First-principles data

Formula, System, Theory, Remark, Log10 of the reaction probability per collision (250 °C)
pristine TiN(100), "reaction [C5H7O2]* + Hf(NMe2)4 → NMe2* + [C5H7O2]Hf(NMe2)3* (Hf(NMe2)4 = tetrakis(dimethylamido)hafnium) at a full inhibitor layer of acetylacetone (enol) (bound by Hacac → C5H7O2* + ½ H2; 3.4 per nm²), 1.78 nm² cell, gas at 10 Pa", transition-state theory on optB88-vdW//r²SCAN+rVV10, "not checked against measurements; from a constrained structure, not a true saddle; with estimated vibrations", -39.2
clean Mo(110) surface, "reaction [C5H7O2]* + Mo(C6H6)2 → [C5H7O2]Mo(C6H6)* + C6H6 at a full inhibitor layer of acetylacetone (enol) (bound by Hacac → C5H7O2* + ½ H2; 3.3 per nm²), 1.54 nm² cell, gas at 10 Pa", transition-state theory on optB88-vdW//r²SCAN+rVV10, "not checked against measurements; a structure isn't fully relaxed; from a constrained structure, not a true saddle; the true top may be higher; with estimated vibrations", -17.6
clean W(110) surface, "reaction triazole → C2H2N3* + H* (by C-H scission; triazole = 1,2,4-triazole), 1.13 nm² cell, gas at 10 Pa", transition-state theory on r²SCAN+rVV10, this method missed its lab check on sticking probabilities; a higher saddle may lie on the way; an upper limit; no saddle was found, 0.0
OH-terminated amorphous SiO2 (4.1 OH nm⁻²), "reaction [C2H3O2]* + Mo(C6H6)2 → [C2H3O2]Mo(C6H6)* + C6H6 at a full inhibitor layer of acetic acid (bound by AcOH + OH* → C2H3O2* + H2O; 3.4 per nm²), less one molecule per cell,, 1.45 nm² cell, gas at 10 Pa", transition-state theory on r²SCAN+rVV10, "not checked against measurements; a structure isn't fully relaxed; from a constrained structure, not a true saddle; one patch of a glass that a learned potential made; the slab has a lower form; with estimated vibrations", -16.4